Calculated properties

Q: What does transition-state theory on ωB97M-V//r2SCAN+rVV10 give for tetrakis(dimethylamido)hafnium adsorbed on a full inhibitor layer of HCOOH (bound by HCOOH + OH* → CHO2* + H2O; 6.7 per nm²), less one molecule per cell, on amorphous HfO2 with 6.7 OH per nm² (1.19 nm² cell) (remark: not checked against measurements; one patch of a glass that a learned potential made; with estimated vibrations)?
A: The Arrhenius activation energy of molecular desorption at 250 °C is 1.25 eV, the log10 of the first-order rate constant for molecular desorption in s⁻¹ at 150 °C is 8.8 and the log10 of the first-order rate constant for molecular desorption in s⁻¹ at 250 °C is 11.7.

Q: What does transition-state theory on r2SCAN+rVV10 give for bis(cyclopentadienyl)cobalt adsorbed on a full inhibitor layer of acetylacetone (enol) (bound by Hacac → C5H7O2* + ½ H2; 2.5 per nm²) on Ru(0001) (clean surface) (1.57 nm² supercell, gas pressure 10 Pa) (remark: not checked against measurements; with estimated vibrations)?
A: The log10(equilibrium coverage) of the molecularly adsorbed species at 250 °C, as a fraction of sites and with reactions neglected is -4.8.

Task: estimate the transition-state theory on rev-vdW-DF2//r2SCAN+rVV10 result for the reaction [C7H8N]* + Ru(EtCp)2 → EtCp* + [C7H8N]Ru(EtCp) (Ru(EtCp)2 = bis(ethylcyclopentadienyl)ruthenium) at a full inhibitor layer of p-toluidine (bound by toluidine → C7H8N* + ½ H2; 4.0 per nm²) on Cu(111) (clean surface) (1.48 nm² supercell, gas pressure 10 Pa) (remark: not checked against measurements; a higher saddle may lie on the way; a surface atom is drawn up, over an unknown barrier; an inhibitor lifts off the surface, over an unknown barrier; from a constrained structure, not a true saddle; the products lie above the transition state; with estimated vibrations).
Answer: log10 of the net rate per site in s⁻¹ at 150 °C, for this reaction in the absence of competing ones -43.7, log10 of the net rate per site in s⁻¹ at 250 °C, for this reaction in the absence of competing ones -34.8 and log10 of the net rate per site in s⁻¹ at 350 °C, for this reaction in the absence of competing ones -28.9

Task: estimate the transition-state theory on ωB97M-V//r2SCAN+rVV10 result for the reaction N-H* + HfCp(NMe2)3 → N-Hf(C5H5)(NMe2)2* + HNMe2 (HfCp(NMe2)3 = (cyclopentadienyl)tris(dimethylamido)hafnium) on α-cristobalite SiO$_{2}$(101) surface with 4.9 NH$_{2}$ groups per nm² (1.63 nm² supercell, gas pressure 10 Pa) (remark: r2SCAN+rVV10 missed its lab check on sticking probabilities; the slab has a lower form; the surface is metastable, as it has a lower form).
Answer: log10 of the net rate per site in s⁻¹ at 150 °C, for this reaction in the absence of competing ones 0.2, log10 of the net rate per site in s⁻¹ at 250 °C, for this reaction in the absence of competing ones -0.7, log10 of the net rate per site in s⁻¹ at 350 °C, for this reaction in the absence of competing ones -1.2 and log10 of the net rate per site in s⁻¹ at 450 °C, for this reaction in the absence of competing ones -1.6

Q: What does rev-vdW-DF2//r2SCAN+rVV10 give for the reaction MoCl5 → MoCl4* + Cl* at a full inhibitor layer of (3-aminopropyl)triethoxysilane (bound by APTES → SiC7H18NO2* + C2H5O*; 1.3 per nm²) on W(110) (clean surface) (surface cell area 1.48 nm²) (remark: not checked against measurements; other bonds change too; the reference layer relaxed to a lower form)?
A: The energy change of reaction from isolated reactants to adsorbed products is -4.34 eV.

Task: estimate the RPBE//r2SCAN+rVV10 result for the reaction Hf(MeCp)2Me2 → Hf(MeCp)Me2* + MeCp* (Hf(MeCp)2Me2 = dimethylbis(methylcyclopentadienyl)hafnium) on bare (100) face of TiN (surface cell area 1.78 nm²) (remark: not checked against measurements).
Answer: energy change of reaction from isolated reactants to adsorbed products 1.71 eV

Task: estimate the ωB97M-V//r2SCAN+rVV10 result for the reaction N-H* + Mn(iPr-amd)2 → N-Mn(iPr-amd)* + HiPr-amd (Mn(iPr-amd)2 = bis(N,N'-diisopropylacetamidinato)manganese) on amorphous Si$_{3}$N$_{4}$ surface with 4.3 NH$_{2}$ nm⁻² and 4.3 NH nm⁻² (surface cell area 2.33 nm²) (remark: not checked against measurements; its edge-sharing tetrahedra may be unusually reactive; one patch of a glass that a learned potential made; the slab has a lower form).
Answer: energy change of reaction from isolated reactants to adsorbed products -1.52 eV, reaction energy including product desorption, relative to the separated reactants -0.13 eV, overall reaction energy, separated reactants to separated products (annealed surface) -0.26 eV and gaseous product desorption energy 1.39 eV

Q: What does transition-state theory on optB88-vdW//r2SCAN+rVV10 give for the reaction Hf(NMe2)4 → Hf(NMe2)3* + NMe2* (Hf(NMe2)4 = tetrakis(dimethylamido)hafnium) at a full inhibitor layer of aniline (bound by aniline → C6H6N* + ½ H2; 2.0 per nm²), less one molecule per cell, on Co(0001) (clean surface) (1.47 nm² supercell, gas pressure 10 Pa) (remark: not checked against measurements; from a constrained structure, not a true saddle; the top may be a constrained point on the way into the layer; with estimated vibrations)?
A: The log k (base 10, k in s⁻¹) for the surface reaction from the adsorbed state at 250 °C is 10.5 and the base-10 logarithm of the reverse rate coefficient in s⁻¹ at 250 °C is 8.9.

Q: What does transition-state theory on rev-vdW-DF2//r2SCAN+rVV10 give for the reaction MoH(C5H5)2* + H2 → MoH2(C5H5)2* + H* (with that H on an atom that held the fragment, and then MoC10H12 leaves to the gas) on amorphous TiO$_{2}$ with adsorbed O-MoH(C$_{5}$H$_{5}$)$_{2}$* (OH density 4.1 per nm²) from the reaction of molybdenocene dihydride with O-H* that releases H$_{2}$ (1.46 nm² supercell, gas pressure 10 Pa) (remark: not checked against measurements; one patch of a glass that a learned potential made; with estimated vibrations)?
A: The Arrhenius activation energy for desorption of the gaseous product at 250 °C is 0.97 eV and the lg(k$_{des}$/s⁻¹) for gaseous product desorption, T = 250 °C is 8.7.

Q: What does rev-vdW-DF2//r2SCAN+rVV10 give for the reaction Ru(chd)(CO)2* + H2 → Ru(chd)(CO)(H2)* + CO on a-Al$_{2}$O$_{3}$:OH (7.2 per nm²) with Ru(chd)(CO)$_{2}$* from the Ru(chd)(CO)$_{3}$ → Ru(chd)(CO)$_{2}$* + CO step (surface cell area 1.11 nm²) (remark: not checked against measurements; one patch of a glass that a learned potential made; the slab has a lower form)?
A: The energy change of reaction from isolated reactants to adsorbed products is 1.22 eV, the reaction energy including product desorption, relative to the separated reactants is 1.43 eV and the gaseous product desorption energy is 0.21 eV.

Task: estimate the transition-state theory on r2SCAN+rVV10 result for the reaction MoO2Cl2 → MoO2Cl* + Cl* at a full inhibitor layer of aniline (bound by aniline + OH* → C6H6N* + H2O; 3.6 per nm²), less one molecule per cell, on wurtzite CoO(0001) with 5.7 bridging OH per nm² (a model of cobalt's native oxide) (1.40 nm² cell, gas at 10 Pa) (remark: not checked against measurements; from a constrained structure, not a true saddle; the constraint may raise the top; with estimated vibrations).
Answer: Arrhenius E$_{a}$ of the reaction from the adsorbed state at 400 °C 0.13 eV, log10 of the prefactor of the reaction from the adsorbed state in s⁻¹ at 400 °C 13.2, log k (base 10, k in s⁻¹) for the surface reaction from the adsorbed state at 400 °C 12.3 and log10 of the reactive uptake coefficient at 400 °C 0.0

Task: estimate the transition-state theory on HSE06-D3(BJ)//r2SCAN+rVV10 result for the reaction MoCl5 → MoCl4* + Cl* at a full inhibitor layer of aniline (bound by aniline + OH* → C6H6N* + H2O; 3.3 per nm²), less one molecule per cell, on hydroxylated hexagonal La2O3(0001), with 10.0 OH per nm² (1.20 nm² cell, gas at 10 Pa) (remark: not checked against measurements; a surface atom is drawn up, over an unknown barrier; from a constrained structure, not a true saddle; other bonds change too; the slab has a lower form; the surface has many forms, and lower ones may exist; with estimated vibrations).
Answer: log10 of the reactive uptake coefficient at 400 °C 0.0

Task: estimate the rev-vdW-DF2//r2SCAN+rVV10 result for the reaction [C2H3O2]* + MoO2Cl2 → Cl* + [C2H3O2]MoO2Cl* at a full inhibitor layer of acetic acid (bound by AcOH → C2H3O2* + ½ H2; 5.2 per nm²) on bare cubic-phase TaN(100) with a distortion (surface cell area 1.54 nm²) (remark: not checked against measurements; an unconfirmed saddle; the ideal slab's distortion is peculiar to this cell).
Answer: transition-state level, with the zero of energy at the separated reactants 0.46 eV

Q: What does transition-state theory on r2SCAN+rVV10 give for Mo(CO)6 adsorbed on a full inhibitor layer of octylphosphonic acid (bound by OctPO3H2 → PC8H18O3* + ½ H2; 5.9 per nm²) on Mo(110) (clean surface) (1.54 nm² supercell, gas pressure 10 Pa) (remark: not checked against measurements; with estimated vibrations)?
A: The log10(equilibrium coverage) of the molecularly adsorbed species at 250 °C, as a fraction of sites and with reactions neglected is -9.7.

Q: What does transition-state theory on optB88-vdW//r2SCAN+rVV10 give for the reaction O-H* + HfCp(NMe2)3 → O-Hf(C5H5)(NMe2)2* + HNMe2 (HfCp(NMe2)3 = (cyclopentadienyl)tris(dimethylamido)hafnium) on dimerized Si(100)-(2×1) slab bearing one OH per dimer along one side of the row and one H per dimer along the other (1.18 nm² supercell, gas pressure 10 Pa) (remark: r2SCAN+rVV10 missed its lab check on sticking probabilities)?
A: The base-10 logarithm of the reverse rate coefficient in s⁻¹ at 250 °C is 7.8 and the log10 of the reactive uptake coefficient at 250 °C is 0.0.

Task: estimate the optB88-vdW//r2SCAN+rVV10 result for an inhibitor layer of pyridine (bound by pyridine → pyridine*) on disordered RuO$_{2}$ on Ru(0001) with an OH density of 3.8 nm⁻² (ruthenium native-oxide model) (surface cell area 1.57 nm²) (remark: r2SCAN+rVV10 missed its lab check on layers' densities and losses; its electronic state is in doubt; one patch of a glass that a learned potential made).
Answer: incremental reaction energy per molecule from 0 to 0.6 molecules per nm² -1.62 eV